Simulation summary

thermal ALD of Al3Ti on Al-terminated Al3Ti(110) from Ti(N(CH3)2)4, then Al(CH3CH(CH2)CH3)3 (doses: 10 Pa for 2 s then 100 Pa for 10 s, with 5 s purges) was studied in a mean-field microkinetic model on optB88-vdW//rev-vdW-DF2 (worse than guessing on published processes) (remark: this model missed its lab check; the model has no sink for the precursor's carbon, so any that stays limits growth; saturation is unsure, as dense layers rebuild the surface; the cycles deposit an excess of the co-reactant's metal, with solid AlN favoured; the co-reactant alone keeps depositing its own metal; not yet steady), where its net Ti GPC at 200 °C equals 0.10 atoms/nm², its net Al GPC at 300 °C equals 4100 atoms/nm², its net Ti GPC at 300 °C equals 0.0057 atoms/nm², its net Al GPC at 400 °C equals 12000 atoms/nm² and its net Ti GPC at 400 °C equals 0.00 atoms/nm².